Calculated properties

elementary step MoOF₂* + * → MoOF* + F* on Mo(111) by harmonic transition-state theory on r2SCAN+rVV10//rev-vdW-DF2 (remark: the same calculation in rev-vdW-DF2 missed its lab check on barriers) => log10 k_fwd (s⁻¹) at 200 °C 9.7, log10 k_fwd (s⁻¹) at 300 °C 10.3, log10 k_fwd (s⁻¹) at 400 °C 10.7, log10(k_rev/s⁻¹) at 300 °C, per site at unit coverages 11.5
reaction Ru(EtCp)(dmpd)* + H* → Ru(dmpd)* + EtCpH* on Ru(0001), EtCpH: 1-ethylcyclopentadiene, dmpd: 2,4-dimethylpentadienyl by harmonic transition-state theory on optB88-vdW//rev-vdW-DF2 (remark: the same calculation in rev-vdW-DF2 missed its lab check on barriers; an adsorbed state has a lower form, perhaps behind a barrier; the path may rise further; only an estimate, as no saddle converged) => 200 °C forward rate constant per site at unit coverages, log10(k/s⁻¹) 1.8, 300 °C forward rate constant per site at unit coverages, log10(k/s⁻¹) 3.4, 400 °C forward rate constant per site at unit coverages, log10(k/s⁻¹) 4.5
reaction Cu(hfac)2* → Cu(CF3C(O)CC(CF3)O)(hfac)* + H* on Al-terminated θ-CuAl2(001) precovered with 3.8 CH3 per nm², 1.83 nm² cell, hfac: hexafluoroacetylacetonate by harmonic transition-state theory on RPBE//rev-vdW-DF2 (remark: the surface itself rearranges; it may split as it lands; the search may have missed a lower arrangement of the layer; may be too fast, as any rise to the separated fragments isn't counted) => log10 k_fwd (s⁻¹) at 200 °C -15.4, log10 k_fwd (s⁻¹) at 300 °C -10.4, log10 k_fwd (s⁻¹) at 400 °C -6.8
dissociation of PF₂* into PF* and F* on Si-terminated hexagonal MoSi₂(10-11) by harmonic transition-state theory on r2SCAN+rVV10//rev-vdW-DF2 (remark: the same calculation in rev-vdW-DF2 missed its lab check on barriers; the surface itself rearranges) => log10 k_fwd (s⁻¹) at 200 °C 4.9, log10 k_fwd (s⁻¹) at 300 °C 6.3, log10 k_fwd (s⁻¹) at 400 °C 7.3, log10(k_rev/s⁻¹) at 300 °C, per site at unit coverages 3.2
the reaction Al(CH3)F* → AlF* + CH3* on Al/Ni-terminated NiAl(110) by harmonic transition-state theory on r2SCAN+rVV10//rev-vdW-DF2 (remark: the same calculation in rev-vdW-DF2 missed its lab check on barriers) => log10 k_fwd (s⁻¹) at 200 °C 2.7, log10 k_fwd (s⁻¹) at 300 °C 4.3, log10 k_fwd (s⁻¹) at 400 °C 5.5, log10(k_rev/s⁻¹) at 300 °C, per site at unit coverages 10.5
breakdown of SiClCH₂CHCH₂ already adsorbed on Ni/Si-terminated NiSi(111) into CH₂CHCH₂* and SiCl* by harmonic transition-state theory on r2SCAN+rVV10//rev-vdW-DF2 (remark: the same calculation in rev-vdW-DF2 missed its lab check on barriers; the surface itself rearranges) => log10 k_fwd (s⁻¹) at 200 °C 2.4, log10 k_fwd (s⁻¹) at 300 °C 4.4, log10 k_fwd (s⁻¹) at 400 °C 5.9
elementary step CH₃* + * → CH₂* + H* on Ni(111) by harmonic transition-state theory on RPBE//rev-vdW-DF2 => log10 k_fwd (s⁻¹) at 200 °C 6.7, log10 k_fwd (s⁻¹) at 300 °C 7.9, log10 k_fwd (s⁻¹) at 400 °C 8.7, log10(k_rev/s⁻¹) at 300 °C, per site at unit coverages 8.2
CH₃NCH* → CH₃N* + CH* on TiSi₂(021) (C49, Si-term., a < c < b) by harmonic transition-state theory on optB88-vdW//rev-vdW-DF2 (remark: the same calculation in rev-vdW-DF2 missed its lab check on barriers) => log10 k_fwd (s⁻¹) at 200 °C 6.2, log10 k_fwd (s⁻¹) at 300 °C 7.3, log10 k_fwd (s⁻¹) at 400 °C 8.2, log10(k_rev/s⁻¹) at 300 °C, per site at unit coverages -2.5
reaction Sc(C2H5)Cp2* + H* → ScCp2* + C2H6* on Al/Sc-terminated Al3Sc(111) by harmonic transition-state theory on RPBE//rev-vdW-DF2 => 200 °C forward rate constant per site at unit coverages, log10(k/s⁻¹) 4.7, 300 °C forward rate constant per site at unit coverages, log10(k/s⁻¹) 6.3, 400 °C forward rate constant per site at unit coverages, log10(k/s⁻¹) 7.3, log10(k_rev/s⁻¹) at 300 °C, per site at unit coverages -2.8
CCCCC* dissociation into CCC* and C2* on Rh(111) by harmonic transition-state theory on RPBE//rev-vdW-DF2 => log10 k_fwd (s⁻¹) at 200 °C -3.2, log10 k_fwd (s⁻¹) at 300 °C -0.4, log10 k_fwd (s⁻¹) at 400 °C 1.5, log10(k_rev/s⁻¹) at 300 °C, per site at unit coverages 1.4
reaction Ir(MeCp)(cod)* → Ir(cod)* + (MeCp)* on Ir(111) precovered with 0.6 (MeCp) per nm², 1.61 nm² cell, cod: 1,5-cyclooctadiene by harmonic transition-state theory on rev-vdW-DF2 (remark: this method missed its lab check on clean surfaces' barriers; the saddle is mainly another motion than the bond's breaking; may be too fast, as any rise to the separated fragments isn't counted) => log10 k_fwd (s⁻¹) at 200 °C 2.5, log10 k_fwd (s⁻¹) at 300 °C 4.4, log10 k_fwd (s⁻¹) at 400 °C 5.7
the reaction cyclo[CH(SiI2)CHCHCHCH]* → (Cp)* + SiI2* on Si-terminated PtSi(011) (axes b < a < c) by harmonic transition-state theory on optB88-vdW//rev-vdW-DF2 (remark: the same calculation in rev-vdW-DF2 missed its lab check on barriers) => log10 k_fwd (s⁻¹) at 200 °C 1.2, log10 k_fwd (s⁻¹) at 300 °C 3.4, log10 k_fwd (s⁻¹) at 400 °C 4.9, log10(k_rev/s⁻¹) at 300 °C, per site at unit coverages 7.6
CH₃CH(C)NC(CH₃)NCH(CH)CH₃* dissociation into CH₃CH(C)NC(CH₃)N* and CH₃CHCH* on Co(0001) by harmonic transition-state theory on r2SCAN+rVV10//rev-vdW-DF2 (remark: the same calculation in rev-vdW-DF2 missed its lab check on barriers; its magnetic state may differ from rev-vdW-DF2's) => log10 k_fwd (s⁻¹) at 200 °C 6.8, log10 k_fwd (s⁻¹) at 300 °C 7.9, log10 k_fwd (s⁻¹) at 400 °C 8.8, log10(k_rev/s⁻¹) at 300 °C, per site at unit coverages 3.6
elementary step Ti(NH₃)Cl₃* → Ti(NH₃)Cl₂* + Cl* at the N/Ti-terminated (100) surface of TiN by harmonic transition-state theory on optB88-vdW//rev-vdW-DF2 (remark: the same calculation in rev-vdW-DF2 missed its lab check on barriers) => log10 k_fwd (s⁻¹) at 200 °C 3.5, log10 k_fwd (s⁻¹) at 300 °C 5.3, log10 k_fwd (s⁻¹) at 400 °C 6.6
elementary step AlHF₂* → AlHF* + F* at the Al/Ir-terminated (110) surface of IrAl by harmonic transition-state theory on rev-vdW-DF2 (remark: this method missed its lab check on barriers; a bond is so stretched that an adsorbate may be little more than its pieces; the saddle has no imaginary mode on a rigid slab) => log10 k_fwd (s⁻¹) at 200 °C 1.0, log10 k_fwd (s⁻¹) at 300 °C 3.1, log10 k_fwd (s⁻¹) at 400 °C 4.6, log10(k_rev/s⁻¹) at 300 °C, per site at unit coverages 10.8
surface decomposition of CH₂NH₂* to CH₂NH* + H* on the Al termination of Al₃Ti(110) by harmonic transition-state theory on optB88-vdW//rev-vdW-DF2 (remark: the same calculation in rev-vdW-DF2 missed its lab check on barriers) => log10 k_fwd (s⁻¹) at 200 °C 3.7, log10 k_fwd (s⁻¹) at 300 °C 5.3, log10 k_fwd (s⁻¹) at 400 °C 6.4, log10(k_rev/s⁻¹) at 300 °C, per site at unit coverages 5.3
reaction Mo(N(CH3)2)* → Mo(CH3NCH2)* + H* on Mo/N-terminated β-Mo2N(001) by harmonic transition-state theory on RPBE//rev-vdW-DF2 (remark: the barrier may be too low, as DFT didn't follow the whole path) => log10 k_fwd (s⁻¹) at 200 °C 9.7, log10 k_fwd (s⁻¹) at 300 °C 10.5, log10 k_fwd (s⁻¹) at 400 °C 11.0, log10(k_rev/s⁻¹) at 300 °C, per site at unit coverages 10.3
surface reaction CH₃C(O)O(ads) + O(ads) → CH₂C(O)O(ads) + OH(ads) on Cu(111) by harmonic transition-state theory on rev-vdW-DF2 (remark: this method missed its lab check on barriers; no saddle was found on the path) => 200 °C forward rate constant per site at unit coverages, log10(k/s⁻¹) 2.2, 300 °C forward rate constant per site at unit coverages, log10(k/s⁻¹) 4.2, 400 °C forward rate constant per site at unit coverages, log10(k/s⁻¹) 5.6, log10(k_rev/s⁻¹) at 300 °C, per site at unit coverages 10.0
reaction Rh(Cp)* → Rh(cyclo[CCHCHCHCH])* + H* on Al/Rh-terminated RhAl(110) by harmonic transition-state theory on r2SCAN+rVV10//rev-vdW-DF2 (remark: the same calculation in rev-vdW-DF2 missed its lab check on barriers) => log10 k_fwd (s⁻¹) at 200 °C -0.5, log10 k_fwd (s⁻¹) at 300 °C 1.8, log10 k_fwd (s⁻¹) at 400 °C 3.4, log10(k_rev/s⁻¹) at 300 °C, per site at unit coverages 7.0
elementary step Hf(NH₂)Cl₂* → Hf(NH₂)Cl* + Cl* at the Hf/N-terminated (100) surface of HfN by harmonic transition-state theory on r2SCAN+rVV10//rev-vdW-DF2 (remark: the same calculation in rev-vdW-DF2 missed its lab check on barriers) => log10 k_fwd (s⁻¹) at 200 °C 8.7, log10 k_fwd (s⁻¹) at 300 °C 9.4, log10 k_fwd (s⁻¹) at 400 °C 9.8
reaction Ru(dmbd)(CO)2* → Ru(dmbd)(CO)* + CO* on Ru/Si-terminated CsCl-type RuSi(110), dmbd: 2,3-dimethylbutadiene by harmonic transition-state theory on RPBE//rev-vdW-DF2 => log10 k_fwd (s⁻¹) at 200 °C 10.7, log10 k_fwd (s⁻¹) at 300 °C 11.0, log10 k_fwd (s⁻¹) at 400 °C 11.3, log10(k_rev/s⁻¹) at 300 °C, per site at unit coverages 4.2
the reaction CH2CNCH2* → CH2CN* + CH2* on Si-terminated IrSi(011) (axes b < a < c) by harmonic transition-state theory on RPBE//rev-vdW-DF2 => log10 k_fwd (s⁻¹) at 200 °C 6.9, log10 k_fwd (s⁻¹) at 300 °C 8.1, log10 k_fwd (s⁻¹) at 400 °C 9.0, log10(k_rev/s⁻¹) at 300 °C, per site at unit coverages 3.7
elementary step CCHCHCHCHC_ad → 2 CHCHC_ad on Si-terminated Mo₃Si(110) by harmonic transition-state theory on RPBE//rev-vdW-DF2 => log10 k_fwd (s⁻¹) at 200 °C 2.6, log10 k_fwd (s⁻¹) at 300 °C 4.5, log10 k_fwd (s⁻¹) at 400 °C 5.8, log10(k_rev/s⁻¹) at 300 °C, per site at unit coverages -2.3
elementary step *SiH₂CH₃ → *SiHCH₃ + *H over Sc/Si-terminated ScSi(010) (lattice parameters ordered c < a < b) by harmonic transition-state theory on rev-vdW-DF2 (remark: this method missed its lab check on barriers; the program warned about an electronic state) => log10 k_fwd (s⁻¹) at 200 °C 10.3, log10 k_fwd (s⁻¹) at 300 °C 10.6, log10 k_fwd (s⁻¹) at 400 °C 10.9, log10(k_rev/s⁻¹) at 300 °C, per site at unit coverages 9.6